[DFT-r2SCAN] DySnZr (No. 139) (remark: 4f levels left out): calculated bandgap energy = 0.00 eV